Relaxed structures from a DFT study of Sc on Cd's site in Mg3CdTe4 (P-43m)

They can include metastable forms and reference structures, such as a clean host or a free molecule. Learned potentials proposed many of the starting structures, and made any amorphous part.

A periodic cell (Cd5Mg18ScTe24, charge +1), relaxed in r2SCAN+rVV10:
48
Lattice="6.4584 -6.4584 6.4584 6.4584 -6.4584 -6.4584 6.4584 12.9167 0" pbc="T T T"
Te 11.303 4.84 -4.851
Te 8.07 -4.84 -4.842
Te 11.282 -1.642 -4.82
Te 8.091 1.642 -4.815
Mg 9.713 -6.477 -3.202
Mg 6.438 -3.189 -3.203
Mg 9.69 0.001 -3.238
Mg 12.938 3.198 -3.208
Mg 9.665 6.474 -3.209
Te 4.827 -4.823 -1.641
Te 11.276 -4.811 -1.635
Te 8.108 -1.636 -1.637
Te 14.539 -1.626 -1.628
Te 4.826 1.623 -1.63
Te 11.272 1.639 -1.638
Te 8.099 4.812 -1.64
Te 14.547 4.824 -1.638
Sc 12.911 -12.912 0
Mg 9.664 -9.66 0.025
Cd 6.458 -6.457 0.005
Cd 12.918 -6.435 -0.002
Mg 16.111 -3.254 -0.03
Mg 9.693 -3.222 0.009
Cd 6.479 0 -0.002
Cd 12.896 0.004 0.003
Mg 9.681 3.224 0.004
Mg 3.258 3.251 -0.028
Cd 6.459 6.433 -0.006
Mg 9.711 9.662 0.02
Te 11.28 -8.083 1.631
Te 8.087 -4.822 1.632
Te 4.82 -1.632 1.631
Te 11.281 -1.632 1.643
Te 8.092 1.636 1.641
Te 14.55 1.636 1.636
Te 11.28 4.826 1.63
Te 8.092 8.088 1.628
Mg 9.697 -6.435 3.211
Mg 6.489 -3.194 3.209
Mg 12.908 -3.228 3.23
Mg 9.683 -0.002 3.227
Mg 6.461 3.228 3.227
Mg 12.873 3.196 3.207
Mg 9.661 6.428 3.209
Te 4.84 -4.837 4.837
Te 8.09 -1.626 4.837
Te 11.278 1.622 4.835
Te 14.518 4.836 4.843

A periodic cell (Cd5Mg18ScTe24, charge -1), relaxed in r2SCAN+rVV10:
48
Lattice="6.4584 -6.4584 6.4584 6.4584 -6.4584 -6.4584 6.4584 12.9167 0" pbc="T T T"
Te 11.446 5.005 -5.017
Te 8.152 1.712 -4.838
Te 8.08 -4.848 -4.602
Mg 9.751 -0.032 -3.352
Mg 12.9 3.285 -3.344
Mg 9.759 6.467 -3.325
Mg 9.826 -6.558 -3.206
Mg 6.387 -3.086 -3.206
Mg 6.517 3.272 -3.23
Te 4.813 -4.802 -1.665
Te 11.336 -4.805 -1.665
Te 14.509 -1.656 -1.675
Te 8.134 -1.565 -1.666
Te 11.294 1.663 -1.727
Te 14.563 4.782 -1.676
Te 8.157 4.893 -1.674
Te 5.034 1.623 -1.587
Te 17.553 1.646 -1.587
Te 8.133 11.104 -1.568
Mg 2.744 2.748 -0.469
Cd 6.479 -6.454 -0.11
Mg 9.737 -3.182 -0.089
Cd 12.906 0.029 -0.062
Mg 9.712 3.245 -0.056
Mg 16.198 -3.143 -0.013
Cd 6.374 6.351 0.02
Mg 9.681 -9.553 0.121
Cd 12.836 -6.407 0.135
Mg 3.348 -3.278 0.138
Cd 6.487 -0.108 0.129
Te 8.127 -4.803 1.453
Te 4.662 4.665 1.461
Te 11.294 -1.605 1.628
Te 14.537 1.635 1.608
Te 8.135 1.68 1.609
Te 11.315 4.852 1.608
Te 8.049 8.042 1.601
Te 11.132 -7.902 1.805
Te 5.006 -1.815 1.805
Mg 6.396 3.276 3.109
Mg 9.697 0.054 3.225
Mg 12.899 3.198 3.207
Mg 9.629 6.426 3.192
Mg 9.305 -6.042 3.65
Mg 6.872 -3.634 3.648
Te 11.296 1.65 4.837
Te 8.06 -1.433 4.864
Sc 6.81 -6.11 6.133

A periodic cell (Cd5Mg18ScTe24, charge -1, net moment 2 μB), relaxed in r2SCAN+rVV10:
48
Lattice="6.4584 -6.4584 6.4584 6.4584 -6.4584 -6.4584 6.4584 12.9167 0" pbc="T T T"
Sc 12.916 6.456 -6.449
Te 8.097 -4.779 -4.776
Te 11.281 -1.634 -4.821
Te 8.088 1.639 -4.816
Te 11.269 4.782 -4.773
Mg 9.687 -6.451 -3.242
Mg 6.439 -3.211 -3.203
Mg 12.907 -3.226 -3.229
Mg 9.69 0.005 -3.234
Mg 6.455 3.225 -3.227
Mg 12.932 3.216 -3.205
Mg 9.684 6.457 -3.237
Te 8.113 -8.099 -1.635
Te 11.283 -4.822 -1.644
Te 8.098 -1.619 -1.63
Te 14.55 -1.641 -1.633
Te 4.82 1.636 -1.628
Te 11.284 1.62 -1.623
Te 8.089 4.817 -1.649
Te 11.263 8.102 -1.628
Cd 12.911 -6.471 0.006
Mg 3.217 -3.205 -0.01
Mg 9.686 -3.235 -0.009
Mg 16.143 -3.22 0.017
Cd 6.476 0.018 0.001
Cd 12.904 -0.027 0.006
Mg 3.228 3.22 0.017
Mg 9.687 3.234 -0.011
Mg 16.152 3.208 -0.011
Cd 6.47 6.468 0.003
Cd 12.917 6.455 -0.01
Te 11.268 -8.104 1.642
Te 8.106 -4.817 1.636
Te 4.824 -1.61 1.61
Te 11.262 -1.648 1.648
Te 14.546 1.616 1.613
Te 8.101 1.651 1.644
Te 11.258 4.825 1.637
Te 8.103 8.106 1.642
Mg 9.687 -6.469 3.237
Mg 6.463 -3.206 3.197
Mg 9.682 0.002 3.238
Mg 12.9 3.21 3.197
Mg 9.681 6.473 3.243
Te 4.828 -4.787 4.779
Te 8.104 -1.645 4.818
Te 11.267 1.641 4.822
Te 14.545 4.786 4.773

A periodic cell (Cd5Mg18ScTe24, charge -3, net moment 2 μB), relaxed in r2SCAN+rVV10 with forces of up to 0.10 eV/Å left:
48
Lattice="6.4584 -6.4584 6.4584 6.4584 -6.4584 -6.4584 6.4584 12.9167 0" pbc="T T T"
Te 7.906 -5.015 -5.035
Te 11.201 -1.722 -4.865
Te 11.242 4.809 -4.51
Mg 9.584 -6.467 -3.351
Mg 6.467 -3.311 -3.363
Mg 9.628 0.014 -3.348
Mg 12.833 -3.274 -3.242
Mg 12.955 3.115 -3.221
Mg 9.575 6.547 -3.215
Te 8.103 -8.098 -1.656
Te 11.205 -4.917 -1.68
Te 4.825 -4.776 -1.651
Te 8.067 -1.674 -1.722
Te 11.261 1.505 -1.661
Te 4.876 1.696 -1.687
Te 8.005 4.827 -1.653
Te 11.195 -10.996 -1.583
Te 1.945 -1.66 -1.603
Te 14.343 -1.682 -1.635
Mg 16.76 -2.637 -0.474
Mg 9.64 -3.279 -0.053
Cd 6.456 -0.013 -0.074
Mg 9.653 3.183 -0.149
Cd 12.871 6.428 -0.093
Cd 13.007 -6.371 0.023
Mg 3.14 3.124 -0.013
Cd 12.984 0.068 0.105
Mg 16.03 3.271 0.133
Cd 6.51 6.47 0.129
Mg 9.68 9.58 0.122
Te 11.223 4.765 1.421
Te 14.693 -4.695 1.483
Te 11.333 -8.029 1.603
Te 8.045 -4.856 1.631
Te 11.231 -1.692 1.568
Te 4.865 -1.607 1.615
Te 8.079 1.613 1.6
Te 14.377 1.8 1.807
Te 8.223 7.922 1.805
Mg 12.98 -3.245 3.097
Mg 9.745 -6.439 3.22
Mg 6.434 -3.209 3.244
Mg 9.689 -0.058 3.201
Mg 12.461 3.823 3.822
Mg 10.274 5.976 3.819
Te 8.091 -1.642 4.815
Te 11.281 1.424 4.833
Sc 12.472 6.02 6.025

A periodic cell (Cd5Mg18ScTe24, charge -2, net moment 1 μB), relaxed in r2SCAN+rVV10:
48
Lattice="6.4584 -6.4584 6.4584 6.4584 -6.4584 -6.4584 6.4584 12.9167 0" pbc="T T T"
Te 11.458 5.013 -5.023
Te 8.172 1.72 -4.846
Te 8.112 -4.808 -4.565
Mg 12.909 3.299 -3.355
Mg 9.761 -0.027 -3.349
Mg 9.781 6.484 -3.339
Mg 9.815 -6.537 -3.222
Mg 6.404 -3.086 -3.216
Mg 6.54 3.285 -3.242
Te 4.82 -4.795 -1.658
Te 14.504 -1.679 -1.681
Te 8.135 -1.545 -1.66
Te 11.307 1.67 -1.728
Te 14.566 4.786 -1.675
Te 8.175 4.911 -1.683
Te 11.344 -4.816 -1.649
Te 5.061 1.667 -1.597
Te 17.502 1.65 -1.641
Te 8.148 11.052 -1.626
Mg 2.662 2.664 -0.518
Cd 6.489 -6.448 -0.11
Mg 9.719 -3.196 -0.099
Cd 12.917 0.021 -0.07
Mg 9.721 3.257 -0.059
Mg 16.223 -3.136 -0.015
Cd 6.386 6.361 0.025
Mg 9.718 -9.56 0.096
Cd 12.851 -6.429 0.142
Mg 3.349 -3.235 0.115
Cd 6.46 -0.088 0.117
Te 8.122 -4.801 1.461
Te 4.679 4.681 1.469
Te 11.293 -1.608 1.613
Te 14.545 1.63 1.586
Te 8.14 1.69 1.599
Te 11.32 4.849 1.61
Te 8.057 8.058 1.583
Te 11.138 -7.897 1.808
Te 5.013 -1.797 1.806
Mg 6.387 3.261 3.112
Mg 9.695 0.057 3.212
Mg 12.914 3.182 3.205
Mg 9.615 6.428 3.189
Mg 6.9 -3.678 3.736
Mg 9.248 -5.998 3.751
Te 11.295 1.639 4.827
Te 8.087 -1.411 4.866
Sc 6.845 -6.081 6.113

A periodic cell (Cd5Mg18ScTe24, net moment 1 μB), relaxed in r2SCAN+rVV10 with forces of up to 0.12 eV/Å left:
48
Lattice="6.4584 -6.4584 6.4584 6.4584 -6.4584 -6.4584 6.4584 12.9167 0" pbc="T T T"
Te 8.13 -4.804 -4.805
Te 11.294 -1.624 -4.823
Te 8.109 1.645 -4.822
Te 11.28 4.836 -4.815
Mg 9.72 -6.451 -3.213
Mg 6.478 -3.204 -3.222
Mg 9.698 0.007 -3.234
Mg 12.915 3.221 -3.226
Mg 9.678 6.464 -3.219
Te 4.827 1.648 -1.65
Te 8.096 -8.086 -1.649
Te 4.83 -4.809 -1.646
Te 11.305 -4.816 -1.623
Te 8.106 -1.615 -1.632
Te 14.571 -1.631 -1.646
Te 11.286 1.633 -1.632
Te 8.094 4.824 -1.632
Mg 9.689 -9.672 -0.012
Cd 6.461 -6.452 -0.014
Cd 12.946 -6.456 -0.002
Mg 3.235 -3.217 -0.018
Mg 9.7 -3.218 -0.008
Mg 16.154 -3.225 -0.006
Cd 6.465 0.024 -0.01
Cd 12.932 -0.003 -0.01
Mg 3.253 3.249 -0.011
Mg 9.692 3.232 -0.003
Cd 6.459 6.468 -0.013
Te 11.3 -8.092 1.619
Te 8.104 -4.817 1.613
Te 4.825 -1.618 1.615
Te 11.292 -1.628 1.631
Te 8.098 1.648 1.637
Te 14.566 1.637 1.622
Te 11.287 4.832 1.621
Te 8.089 8.112 1.612
Mg 9.707 -6.451 3.202
Mg 6.472 -3.204 3.193
Mg 12.924 -3.22 3.22
Mg 9.695 0.008 3.218
Mg 6.466 3.237 3.23
Mg 12.924 3.223 3.206
Mg 9.678 6.471 3.198
Te 8.098 -8.08 4.791
Te 4.82 -4.798 4.78
Te 8.109 -1.632 4.811
Te 11.285 1.645 4.812
Sc 6.468 -6.425 6.455

A periodic cell (Cd11Mg36ScTe48, charge +1), relaxed in r2SCAN+rVV10:
96
Lattice="6.4584 12.9167 6.4584 6.4584 6.4584 -12.9167 -6.4584 12.9167 -6.4584" pbc="T T T"
Mg 0.029 16.115 -16.113
Te 4.823 27.464 -14.55
Te 1.628 17.742 -14.543
Mg 3.2 9.716 -12.888
Cd 0.002 12.922 -12.912
Mg 3.23 16.144 -12.908
Cd -0.002 19.375 -12.893
Mg 3.225 22.597 -12.912
Te 4.828 11.288 -11.289
Te 1.633 14.55 -11.28
Te -1.642 17.734 -11.275
Te 4.821 17.741 -11.281
Te 1.635 21.009 -11.277
Te 4.82 24.194 -11.283
Mg 3.199 6.484 -9.658
Mg 0.001 9.69 -9.686
Mg 6.428 9.716 -9.659
Mg -3.201 12.942 -9.717
Mg 3.228 12.92 -9.685
Mg 0.002 16.147 -9.687
Mg 6.451 16.144 -9.692
Mg 3.222 19.367 -9.685
Mg 6.45 22.599 -9.688
Mg 3.228 25.823 -9.689
Te 4.826 8.086 -8.09
Te 1.641 11.276 -8.1
Te 8.097 11.278 -8.096
Te -1.634 14.545 -8.09
Te 4.823 14.553 -8.097
Te 1.628 17.738 -8.088
Te 8.086 17.743 -8.09
Te 4.815 21.009 -8.098
Te 1.633 24.194 -8.098
Te 8.091 24.194 -8.097
Te 4.816 27.468 -8.095
Mg 3.23 3.232 -6.456
Cd 0.004 6.464 -6.456
Mg 3.229 9.689 -6.455
Cd 0.022 12.917 -6.461
Cd 6.454 12.919 -6.464
Mg 3.226 16.143 -6.462
Mg 9.657 16.118 -6.486
Mg -3.203 16.174 -6.487
Cd -0.006 19.377 -6.463
Cd 6.434 19.374 -6.46
Mg 3.222 22.6 -6.464
Mg -3.199 9.657 -6.43
Te 1.636 8.092 -4.824
Te -1.628 11.284 -4.83
Te 4.828 11.28 -4.831
Te -4.847 14.528 -4.845
Te 1.638 14.55 -4.823
Te 8.098 14.551 -4.822
Te -1.639 17.736 -4.82
Te 4.818 17.735 -4.825
Te 11.306 17.761 -4.843
Te 1.635 21.009 -4.818
Te 8.088 21.004 -4.828
Te 4.819 24.194 -4.826
Mg 0.028 3.258 -3.258
Mg -0.032 22.575 -3.26
Mg -3.226 6.456 -3.226
Mg 3.23 6.461 -3.229
Mg 0.006 9.686 -3.228
Mg 6.453 9.684 -3.231
Mg -3.201 12.883 -3.199
Mg 3.23 12.908 -3.236
Mg 0.003 16.139 -3.233
Mg 6.451 16.142 -3.235
Mg 3.226 19.365 -3.23
Te 1.626 4.83 -1.629
Te -1.644 8.102 -1.642
Te 4.818 8.094 -1.635
Te 1.635 11.282 -1.636
Te -1.64 14.554 -1.639
Te 4.818 14.55 -1.643
Te 1.633 17.734 -1.638
Te 8.09 17.735 -1.639
Te 4.82 21.009 -1.641
Te 1.613 24.217 -1.613
Cd -0.002 6.486 -0.001
Mg 3.223 9.685 -0.006
Cd -0.002 12.909 -0.001
Cd 6.456 12.916 -0.024
Mg 3.228 16.14 -0.008
Cd -0.003 19.356 -0.002
Sc 0.001 25.829 0
Te 1.639 8.099 1.641
Te 4.825 11.285 1.627
Te 8.088 14.545 1.629
Te 1.635 14.555 1.636
Te 4.82 17.735 1.633
Te 1.63 21.004 1.632
Mg 3.223 6.455 3.224
Mg 3.198 12.887 3.199
Te 4.846 14.528 4.847

A periodic cell (Cd5Mg18ScTe24, charge +1), relaxed in HSE06:
48
Lattice="6.4584 -6.4584 6.4584 6.4584 -6.4584 -6.4584 6.4584 12.9167 0" pbc="T T T"
Te 11.303 4.84 -4.851
Te 8.07 -4.84 -4.842
Te 11.282 -1.642 -4.82
Te 8.091 1.642 -4.815
Mg 9.713 -6.477 -3.202
Mg 6.438 -3.189 -3.203
Mg 9.69 0.001 -3.238
Mg 12.938 3.198 -3.208
Mg 9.665 6.474 -3.209
Te 4.827 -4.823 -1.641
Te 11.276 -4.811 -1.635
Te 8.108 -1.636 -1.637
Te 14.539 -1.626 -1.628
Te 4.826 1.623 -1.63
Te 11.272 1.639 -1.638
Te 8.099 4.812 -1.64
Te 14.547 4.824 -1.638
Sc 12.911 -12.912 0
Mg 9.664 -9.66 0.025
Cd 6.458 -6.457 0.005
Cd 12.918 -6.435 -0.002
Mg 16.111 -3.254 -0.03
Mg 9.693 -3.222 0.009
Cd 6.479 0 -0.002
Cd 12.896 0.004 0.003
Mg 9.681 3.224 0.004
Mg 3.258 3.251 -0.028
Cd 6.459 6.433 -0.006
Mg 9.711 9.662 0.02
Te 11.28 -8.083 1.631
Te 8.087 -4.822 1.632
Te 4.82 -1.632 1.631
Te 11.281 -1.632 1.643
Te 8.092 1.636 1.641
Te 14.55 1.636 1.636
Te 11.28 4.826 1.63
Te 8.092 8.088 1.628
Mg 9.697 -6.435 3.211
Mg 6.489 -3.194 3.209
Mg 12.908 -3.228 3.23
Mg 9.683 -0.002 3.227
Mg 6.461 3.228 3.227
Mg 12.873 3.196 3.207
Mg 9.661 6.428 3.209
Te 4.84 -4.837 4.837
Te 8.09 -1.626 4.837
Te 11.278 1.622 4.835
Te 14.518 4.836 4.843

A periodic cell (Cd5Mg18ScTe24, net moment 1 μB), relaxed in HSE06:
48
Lattice="6.4584 -6.4584 6.4584 6.4584 -6.4584 -6.4584 6.4584 12.9167 0" pbc="T T T"
Te 8.126 -4.794 -4.779
Te 11.284 -1.624 -4.816
Te 8.088 1.626 -4.814
Te 11.245 4.8 -4.783
Mg 9.708 -6.452 -3.207
Mg 6.464 -3.21 -3.212
Mg 12.913 -3.228 -3.225
Mg 9.687 0.002 -3.219
Mg 6.455 3.229 -3.226
Mg 12.905 3.214 -3.216
Mg 9.664 6.457 -3.209
Te 4.828 -4.827 -1.635
Te 11.295 -4.821 -1.614
Te 8.093 -1.622 -1.616
Te 14.554 -1.636 -1.638
Te 4.817 1.638 -1.637
Te 11.281 1.625 -1.616
Te 8.079 4.82 -1.619
Te 14.542 4.83 -1.637
Sc 12.914 -12.91 -0.001
Cd 6.456 -6.457 0.003
Cd 12.929 -6.467 -0.001
Mg 3.235 -3.231 -0.011
Mg 9.687 -3.228 0.007
Mg 16.131 -3.239 0.006
Cd 6.454 0.016 -0.002
Cd 12.92 -0.014 0
Mg 3.24 3.242 0.006
Mg 9.685 3.229 0.006
Mg 16.132 3.235 -0.011
Cd 6.445 6.464 -0.005
Te 11.293 -8.102 1.617
Te 8.091 -4.823 1.633
Te 4.818 -1.618 1.62
Te 11.282 -1.634 1.64
Te 8.088 1.638 1.64
Te 14.55 1.624 1.623
Te 11.277 4.827 1.634
Te 8.075 8.105 1.614
Mg 9.706 -6.463 3.205
Mg 6.451 -3.209 3.208
Mg 9.684 0.002 3.227
Mg 12.914 3.213 3.21
Mg 9.661 6.467 3.204
Te 8.115 -8.115 4.774
Te 8.096 -1.638 4.82
Te 11.273 1.638 4.822
Te 11.25 8.12 4.772

A periodic cell (Cd5Mg18ScTe24, charge -1), relaxed in HSE06:
48
Lattice="6.4584 -6.4584 6.4584 6.4584 -6.4584 -6.4584 6.4584 12.9167 0" pbc="T T T"
Te 11.446 5.005 -5.017
Te 8.152 1.712 -4.838
Te 8.08 -4.848 -4.602
Mg 9.751 -0.032 -3.352
Mg 12.9 3.285 -3.344
Mg 9.759 6.467 -3.325
Mg 9.826 -6.558 -3.206
Mg 6.387 -3.086 -3.206
Mg 6.517 3.272 -3.23
Te 4.813 -4.802 -1.665
Te 11.336 -4.805 -1.665
Te 14.509 -1.656 -1.675
Te 8.134 -1.565 -1.666
Te 11.294 1.663 -1.727
Te 14.563 4.782 -1.676
Te 8.157 4.893 -1.674
Te 5.034 1.623 -1.587
Te 17.553 1.646 -1.587
Te 8.133 11.104 -1.568
Mg 2.744 2.748 -0.469
Cd 6.479 -6.454 -0.11
Mg 9.737 -3.182 -0.089
Cd 12.906 0.029 -0.062
Mg 9.712 3.245 -0.056
Mg 16.198 -3.143 -0.013
Cd 6.374 6.351 0.02
Mg 9.681 -9.553 0.121
Cd 12.836 -6.407 0.135
Mg 3.348 -3.278 0.138
Cd 6.487 -0.108 0.129
Te 8.127 -4.803 1.453
Te 4.662 4.665 1.461
Te 11.294 -1.605 1.628
Te 14.537 1.635 1.608
Te 8.135 1.68 1.609
Te 11.315 4.852 1.608
Te 8.049 8.042 1.601
Te 11.132 -7.902 1.805
Te 5.006 -1.815 1.805
Mg 6.396 3.276 3.109
Mg 9.697 0.054 3.225
Mg 12.899 3.198 3.207
Mg 9.629 6.426 3.192
Mg 9.305 -6.042 3.65
Mg 6.872 -3.634 3.648
Te 11.296 1.65 4.837
Te 8.06 -1.433 4.864
Sc 6.81 -6.11 6.133

A periodic cell (Cd5Mg18ScTe24, charge -3, net moment 2 μB), relaxed in HSE06:
48
Lattice="6.4584 -6.4584 6.4584 6.4584 -6.4584 -6.4584 6.4584 12.9167 0" pbc="T T T"
Te 7.91 -5.011 -5.029
Te 11.201 -1.712 -4.865
Te 11.259 4.823 -4.519
Mg 6.466 -3.313 -3.358
Mg 9.577 -6.468 -3.344
Mg 12.828 -3.278 -3.25
Mg 9.622 0.016 -3.343
Mg 12.964 3.111 -3.224
Mg 9.578 6.551 -3.214
Te 11.205 -4.914 -1.68
Te 8.068 -1.682 -1.72
Te 11.262 1.517 -1.664
Te 4.868 1.694 -1.678
Te 8.007 4.831 -1.654
Te 11.211 -11.001 -1.586
Te 4.826 -4.777 -1.646
Te 14.343 -1.689 -1.637
Te 1.93 -1.648 -1.595
Te 14.558 4.81 -1.649
Mg 16.766 -2.631 -0.482
Mg 9.644 -3.278 -0.051
Cd 6.455 -0.015 -0.074
Mg 9.648 3.182 -0.148
Cd 12.868 6.422 -0.084
Cd 13.005 -6.373 0.021
Mg 3.136 3.131 -0.007
Cd 12.986 0.061 0.093
Mg 16.031 3.26 0.138
Cd 6.505 6.484 0.121
Mg 9.672 9.576 0.125
Te 11.22 4.761 1.422
Te 14.69 -4.694 1.484
Te 11.333 -8.035 1.605
Te 8.049 -4.857 1.624
Te 11.243 -1.695 1.57
Te 4.849 -1.611 1.614
Te 8.078 1.612 1.598
Te 14.377 1.788 1.803
Te 8.222 7.922 1.805
Mg 12.983 -3.251 3.105
Mg 9.748 -6.434 3.215
Mg 6.444 -3.203 3.233
Mg 9.69 -0.059 3.192
Mg 12.449 3.827 3.827
Mg 10.278 5.965 3.827
Te 8.092 -1.64 4.812
Te 11.278 1.426 4.823
Sc 12.478 6.029 6.033

A periodic cell (Cd5Mg18ScTe24, charge -2, net moment 1 μB), relaxed in HSE06:
48
Lattice="6.4584 -6.4584 6.4584 6.4584 -6.4584 -6.4584 6.4584 12.9167 0" pbc="T T T"
Te 11.456 5.006 -5.016
Te 8.174 1.714 -4.849
Te 8.115 -4.808 -4.563
Mg 12.91 3.299 -3.352
Mg 9.766 -0.025 -3.345
Mg 9.784 6.479 -3.338
Mg 9.812 -6.536 -3.219
Mg 6.407 -3.088 -3.218
Mg 6.543 3.285 -3.247
Te 4.82 -4.795 -1.659
Te 14.513 -1.679 -1.678
Te 8.134 -1.541 -1.658
Te 11.309 1.672 -1.719
Te 14.564 4.787 -1.669
Te 8.169 4.911 -1.68
Te 11.348 -4.815 -1.647
Te 5.059 1.672 -1.6
Te 17.503 1.651 -1.645
Te 8.151 11.052 -1.633
Mg 2.652 2.658 -0.521
Cd 6.484 -6.448 -0.103
Mg 9.719 -3.195 -0.097
Cd 12.92 0.018 -0.071
Mg 9.718 3.259 -0.061
Mg 16.229 -3.136 -0.012
Cd 6.385 6.365 0.026
Mg 9.721 -9.565 0.093
Cd 12.856 -6.434 0.138
Mg 3.343 -3.233 0.112
Cd 6.455 -0.081 0.112
Te 8.121 -4.8 1.46
Te 4.688 4.689 1.472
Te 11.297 -1.607 1.611
Te 14.548 1.628 1.586
Te 8.136 1.692 1.597
Te 11.312 4.844 1.607
Te 8.055 8.059 1.582
Te 11.146 -7.909 1.8
Te 5.002 -1.786 1.797
Mg 6.389 3.266 3.115
Mg 9.696 0.059 3.207
Mg 12.915 3.183 3.202
Mg 9.615 6.43 3.188
Mg 6.903 -3.687 3.744
Mg 9.238 -5.994 3.756
Te 11.296 1.639 4.825
Te 8.089 -1.412 4.86
Sc 6.835 -6.088 6.125

A periodic cell (Cd5Mg18ScTe24, charge +1), relaxed in DD-RSH-CAM:
48
Lattice="6.4584 -6.4584 6.4584 6.4584 -6.4584 -6.4584 6.4584 12.9167 0" pbc="T T T"
Te 8.073 -4.835 -4.836
Te 11.275 -1.645 -4.815
Te 8.097 1.645 -4.81
Te 11.299 4.835 -4.845
Mg 9.713 -6.478 -3.204
Mg 6.435 -3.191 -3.203
Mg 9.69 0.001 -3.235
Mg 12.939 3.199 -3.207
Mg 9.665 6.475 -3.211
Te 8.094 -8.095 -1.641
Te 4.822 -4.821 -1.644
Te 11.271 -4.809 -1.641
Te 8.111 -1.643 -1.641
Te 14.544 -1.629 -1.634
Te 4.821 1.626 -1.636
Te 11.269 1.646 -1.642
Te 8.104 4.809 -1.646
Sc 12.912 -12.913 0.001
Mg 9.664 -9.66 0.025
Cd 6.458 -6.457 0.006
Cd 12.918 -6.434 -0.003
Mg 16.111 -3.253 -0.029
Mg 9.693 -3.223 0.009
Cd 6.479 0 -0.003
Cd 12.896 0.003 0.002
Mg 3.258 3.25 -0.028
Mg 9.681 3.225 0.005
Cd 6.459 6.433 -0.008
Mg 9.711 9.662 0.021
Te 11.277 -8.087 1.635
Te 8.091 -4.817 1.638
Te 4.818 -1.636 1.634
Te 11.274 -1.635 1.647
Te 8.098 1.639 1.645
Te 14.553 1.64 1.638
Te 11.277 4.822 1.636
Te 8.095 8.092 1.631
Mg 9.697 -6.435 3.209
Mg 6.487 -3.196 3.21
Mg 12.907 -3.228 3.229
Mg 9.683 -0.001 3.23
Mg 6.46 3.228 3.227
Mg 12.875 3.197 3.208
Mg 9.661 6.429 3.208
Te 4.835 -4.835 4.834
Te 8.093 -1.633 4.832
Te 11.276 1.629 4.831
Te 14.523 4.835 4.839

A periodic cell (Cd5Mg18ScTe24, charge -1), relaxed in DD-RSH-CAM:
48
Lattice="6.4584 -6.4584 6.4584 6.4584 -6.4584 -6.4584 6.4584 12.9167 0" pbc="T T T"
Te 11.466 5.022 -5.035
Te 8.158 1.711 -4.843
Te 8.073 -4.855 -4.602
Mg 9.754 -0.03 -3.35
Mg 12.901 3.291 -3.347
Mg 9.766 6.464 -3.33
Mg 9.82 -6.557 -3.207
Mg 6.385 -3.092 -3.207
Mg 6.521 3.272 -3.236
Te 4.805 -4.8 -1.666
Te 11.333 -4.805 -1.667
Te 14.514 -1.665 -1.672
Te 8.134 -1.567 -1.672
Te 11.294 1.671 -1.726
Te 14.565 4.779 -1.675
Te 8.16 4.89 -1.677
Te 5.024 1.636 -1.597
Te 17.549 1.634 -1.581
Te 8.125 11.1 -1.565
Mg 2.739 2.746 -0.461
Cd 6.476 -6.454 -0.101
Mg 9.736 -3.182 -0.09
Cd 12.906 0.027 -0.06
Mg 9.71 3.246 -0.054
Mg 16.207 -3.139 -0.01
Cd 6.377 6.353 0.02
Mg 9.683 -9.557 0.122
Cd 12.842 -6.415 0.129
Mg 3.346 -3.273 0.139
Cd 6.479 -0.102 0.12
Te 8.13 -4.797 1.462
Te 4.666 4.67 1.467
Te 11.292 -1.61 1.629
Te 14.542 1.639 1.616
Te 8.133 1.682 1.609
Te 11.308 4.845 1.613
Te 8.054 8.05 1.604
Te 11.135 -7.913 1.805
Te 4.996 -1.809 1.807
Mg 6.396 3.275 3.11
Mg 9.699 0.056 3.221
Mg 12.897 3.196 3.21
Mg 9.625 6.423 3.194
Mg 9.299 -6.046 3.656
Mg 6.868 -3.64 3.657
Te 11.293 1.652 4.837
Te 8.07 -1.441 4.853
Sc 6.816 -6.101 6.128

A periodic cell (Cd5Mg18ScTe24, charge -2, net moment 1 μB), relaxed in DD-RSH-CAM:
48
Lattice="6.4584 -6.4584 6.4584 6.4584 -6.4584 -6.4584 6.4584 12.9167 0" pbc="T T T"
Te 11.447 4.998 -5.006
Te 8.178 1.72 -4.846
Te 8.121 -4.803 -4.556
Mg 12.912 3.298 -3.351
Mg 9.764 -0.023 -3.344
Mg 9.782 6.481 -3.337
Mg 9.811 -6.535 -3.216
Mg 6.408 -3.091 -3.215
Mg 6.542 3.285 -3.248
Te 4.816 -4.793 -1.662
Te 14.517 -1.681 -1.682
Te 8.139 -1.544 -1.661
Te 11.306 1.677 -1.723
Te 14.567 4.783 -1.672
Te 8.172 4.906 -1.684
Te 11.346 -4.811 -1.65
Te 5.056 1.674 -1.606
Te 17.5 1.656 -1.649
Te 8.158 11.049 -1.638
Mg 2.654 2.661 -0.521
Cd 6.485 -6.447 -0.102
Mg 9.72 -3.195 -0.098
Cd 12.92 0.019 -0.071
Mg 9.719 3.258 -0.061
Mg 16.228 -3.136 -0.014
Cd 6.386 6.367 0.022
Mg 9.718 -9.568 0.091
Cd 12.859 -6.432 0.136
Mg 3.34 -3.236 0.11
Cd 6.458 -0.08 0.11
Te 8.126 -4.795 1.46
Te 4.691 4.692 1.482
Te 11.294 -1.611 1.614
Te 14.55 1.631 1.591
Te 8.14 1.696 1.599
Te 11.308 4.84 1.611
Te 8.059 8.061 1.587
Te 11.148 -7.92 1.797
Te 4.991 -1.785 1.795
Mg 6.391 3.264 3.116
Mg 9.696 0.059 3.207
Mg 12.917 3.186 3.204
Mg 9.617 6.432 3.189
Mg 6.903 -3.69 3.74
Mg 9.236 -5.993 3.752
Te 11.293 1.645 4.819
Te 8.091 -1.415 4.854
Sc 6.823 -6.099 6.138
